Simulation summary

tetragonal (P42/nmc) ZrO2 with Ca on 3.12% of the cation sites and compensating vacancies on 1.56% of the O sites, clamped to the polar phase's (001) plane at -2% biaxial strain, in its own lowest orientation, one quasi-random Zr31CaO63 cell by r2SCAN meta-GGA (remark: the same calculation in r2SCAN+rVV10 missed its lab check) -> mean static permittivity (at fixed strain) 40.9, static permittivity normal to the film (at fixed strain, with its fourfold axis in the film's plane) 56.1, lowest principal static permittivity (at fixed strain) 19.5, middle principal static permittivity (at fixed strain) 46.3, highest principal static permittivity (at fixed strain) 56.9
gaseous GeI4, name: germanium tetraiodide by B2GP-PLYP-D3(BJ)//ωB97X-D3(BJ) (remark: not checked against measurements; probably a little low, as the bonds to iodine come out too short) -> vertical electron affinity 1.73 eV, anion vertical detachment energy 2.86 eV
a-InGaO (In:Ga = 2:1), O atom (bonded to 2 In and 1 Ga at 1.84 to 2.18 Å), defect-free, quenched sample 2 by r2SCAN meta-GGA (remark: such values missed their lab check; a learned potential made the glass) -> quadrupole coupling C_Q of ¹⁷O 5.75 MHz, field-gradient asymmetry η 0.68
gas-phase reaction cyclo[C(C(CH3)2)CHCHC(CH2)CHCH] → cyclo[C(C(CH2)(CH3))CHCHC(CH2)CHCH] + H by RPBE//PBE0-D3(BJ) -> reaction enthalpy at 298 K 265.3 kJ/mol
alpha-quartz O2Si (#154), complex formed by Ga replacing Si and N replacing O, charge +1, spin 1/2, about C1 symmetry, nucleus: Ga with 3 O at 1.74 to 2.06 Å and 1 N at 1.95 Å, part of the defect, 1.95 Å from the atom with the most spin by HSE06 hybrid DFT (remark: the isotropic part lacks core polarization) -> principal ⁶⁹Ga hyperfine value (smallest in size) -93.6 MHz, principal ⁶⁹Ga hyperfine value (middle in size) -97.8 MHz, principal ⁶⁹Ga hyperfine value (largest in size) -104 MHz
gas-phase reaction Sr(thd)2 → Sr(thd) + thd, thd: 2,2,6,6-tetramethyl-3,5-heptanedionato by ωB97M-V//PBE0-D3(BJ) (remark: not checked against measurements) -> bond dissociation enthalpy at 298 K 502.3 kJ/mol, Gibbs energy of reaction at 298 K and 1 bar 436 kJ/mol, Gibbs energy of reaction at 500 K and 1 bar 388 kJ/mol, Gibbs energy of reaction at 700 K and 1 bar 340 kJ/mol
diamond cubic Si, interstitial Cl atom, charge +1, no free-carrier scattering, 1e20 defects/cm³ by r2SCAN + T-matrix and Boltzmann transport (remark: this method missed its lab check on dopants that give free carriers; rough, as an atom is too loosely held to be harmonic) -> mean phonon-defect scattering rate (1 THz) 0.13 ns⁻¹, mean phonon-defect scattering rate (1.5 THz) 1.4 ns⁻¹, mean phonon-defect scattering rate (2 THz) 1.4 ns⁻¹, mean phonon-defect scattering rate (3 THz) 27 ns⁻¹, mean phonon-defect scattering rate (4 THz) 89 ns⁻¹, mean phonon-defect scattering rate (6 THz) 76 ns⁻¹
single Cu atom adsorbed on Ta(110) with 1/4 of the top-layer Ta atoms replaced by Cu by r2SCAN+rVV10 (remark: the added element's arrangement is assumed) -> distance to the nearest Cu atom (at its lowest site) 2.38 Å, height above the clean surface's outermost atom (at its lowest site) 1.57 Å, Bader charge (at its lowest site) -0.40 e, magnitude of its Hirshfeld spin moment (at its lowest site) 0.00 μB
SeO2Cl⁺ (rearranged) + Cl + 2e⁻ channel in the electron ionization of gas-phase SeO2Cl2 by B2GP-PLYP-D3(BJ)//ωB97X-D3(BJ) (remark: not checked against measurements) -> thermochemical threshold energy at 0 K 11.56 eV
a Si dangling bond (backed by three N) with As in place of the Si near the interface of SiO2 on Si3N4, 2.0 Å into the amorphous Si3N4 from interface 1 by HISS (remark: one site in one model; a metastable level in HSE06; the defect moves or rebonds away from this site; the same calculation in HSE06 missed its lab check) -> transition level above valence band of amorphous Si3N4 (-1/-2) 3.69 eV
AsIn (#186), slip by 1/3[-12-10] on the (10-10) plane, between atomic planes 1.24 Å apart, between its closer planes by LDA on r2SCAN geometries (remark: not checked against measurements) -> unstable stacking fault energy (also relaxed sideways) 1451 mJ/m²
amorphous Si3N4 with 4.3 NH2 and 4.3 NH per nm², reaction N-H* + Hf(OtBu)4 → N-Hf(OtBu)3* + tBuOH (Hf(OtBu)4 = tetrakis(tert-butoxo)hafnium) at a full inhibitor layer of acetylacetone (enol) (bound by Hacac + NH2* → C5H7O2* + NH3; 3.4 per nm²), 1.16 nm² cell, gas at 10 Pa by transition-state theory on optB88-vdW//r2SCAN+rVV10 (remark: not checked against measurements; crowded by its periodic images; from a constrained structure, not a true saddle; its edge-sharing tetrahedra may be unusually reactive; one patch of a glass that a learned potential made; other bonds change too; the final products' energy is unknown; the slab has a lower form; with estimated vibrations) -> log10 of the net rate per site in s⁻¹, ignoring competing reactions (150 °C) -87.2, log10 of the net rate per site in s⁻¹, ignoring competing reactions (250 °C) -71.9, log10 of the net rate per site in s⁻¹, ignoring competing reactions (350 °C) -61.5
reaction H2O* + O* → 2 OH* on Mo(110) precovered with 10.7 O per nm², 1.12 nm² cell by optB88-vdW//rev-vdW-DF2 (remark: the same calculation in rev-vdW-DF2 missed its lab check on clean surfaces' barriers; the layer rearranges into a lower form than its reference; the layer has a lower arrangement that the search missed) -> activation barrier from the separately adsorbed reactants 0.42 eV
Si0.5Ge0.5(100), with OH on each dimer's Si and H on its Ge, on alternate sides of the row, butanethiol adsorbed, 1.22 nm² cell by rev-vdW-DF2//r2SCAN+rVV10 (remark: not checked against measurements; one random arrangement of the alloy) -> molecular adsorption energy (negative if bound) -0.64 eV
aqueous conversion of [BiF2(H2O)5]⁺ (distorted pentagonal bipyramidal, singlet) to [BiF2(H2O)3]⁺ (square pyramidal, singlet), balanced by liquid water by ωB97M-V/SMD//B3LYP-D4 with no outer waters (remark: not checked against measurements) -> standard Gibbs energy change at 25 °C -3.2 kJ/mol
bilayer SnS2 stacked AbC AcB with one layer rotated in plane by 180°, at -4% biaxial strain, sites lettered from the bottom, anions in capitals by HSE06-D3(BJ) on r2SCAN+rVV10 geometries (remark: not checked against measurements) -> electrostatic potential step (vacuum above minus below) -2.4 mV
elementary step CH3CH2OH* + O* → CH3CH2O* + OH* on W(110) by harmonic transition-state theory on rev-vdW-DF2 (remark: this method missed its lab check on barriers) -> log10 of the backward rate constant in s⁻¹ (300 °C, per site at unit coverages) 9.3
bare α-Al2O3(0001), surface Al atom (bonded to 6 O; 0.7 Å below the adsorbate-free surface's top heavy atom) beside the adsorbed product of the step Hf(NEtMe)4 → Hf(NEtMe)3* + NEtMe*, coverage 0.73 per nm² by PBEsol ΔSCF on r2SCAN+rVV10 geometries (remark: its lab check passed, but had no case like this; the product may have lower forms) -> core-level Al 2p3/2 binding-energy shift (relative to the substrate's own line) -0.10 eV
NTi (#225), Ti-site Ga at the energy barrier top for 1/2[1-10] shear on (110) by r2SCAN meta-GGA (remark: not checked against measurements; the reference site may not be converged) -> segregation energy (on the site nearest the fault plane, negative if bound) -0.339 eV
SiI3CH3(ads) on Si-terminated TiSi2(111), C54 phase by optB88-vdW//rev-vdW-DF2 (remark: the same calculation in rev-vdW-DF2 missed its lab check) -> adsorption energy (negative if bound) -0.77 eV, formation energy (against CH4(g), SiH4(g), HI(g) and H2(g)) -2.78 eV
the gas-phase ion-pair formation e⁻ + ClNO → NCl⁺ + O⁻ + e⁻ by CCSD(T)//ωB97X-D3(BJ) (remark: not checked against measurements) -> thermochemical threshold energy at 0 K 14.64 eV
gaseous Ag(N2), name: (dinitrogen)silver by PBE0-D3(BJ)//ωB97X-D3(BJ) (remark: not checked against measurements) -> vertical ionization energy 7.52 eV, adiabatic ionization energy 7.02 eV, vertical electron affinity 1.10 eV, adiabatic electron affinity 1.14 eV, anion vertical detachment energy 1.14 eV
amorphous In-Ga-Zn oxide (In:Ga:Zn = 2:3:1), H atom (neighbours In at 1.98 Å (which has 5 O), In at 2.00 Å (5 O); nearest O at 2.46 and 2.60 Å) at an O vacancy holding one H (charge 0; as H on metal; the missing O was bonded to 1 In and 2 Ga; nearest metals Ga at 1.8 Å, Ga at 1.9 Å, In at 2.2 Å, Ga at 3.5 Å and Ga at 3.8 Å) by r2SCAN meta-GGA (remark: not checked against measurements; a learned potential made the glass; this form is never the stable one in HSE06) -> isotropic ¹H hyperfine coupling 79.3 MHz, principal ¹H hyperfine value (smallest in size) 75.6 MHz, principal ¹H hyperfine value (middle in size) 76.3 MHz, principal ¹H hyperfine value (largest in size) 86.1 MHz
4H-CSi, complex formed by As replacing Si and an interstitial H atom, 4H polytype, charge +1, spin 1/2, on the quasi-cubic site of Si, about Cs symmetry, nucleus: C with 1 H at 1.13 Å and 3 Si at 1.87 to 1.88 Å, 2.38 Å from the atom with the most spin by HSE06 hybrid DFT (remark: this charge is never the stable one) -> principal ¹³C hyperfine value (smallest in size) 175 MHz, principal ¹³C hyperfine value (middle in size) 177 MHz, principal ¹³C hyperfine value (largest in size) 179 MHz, core-polarization part of the isotropic ¹³C hyperfine coupling 4.83 MHz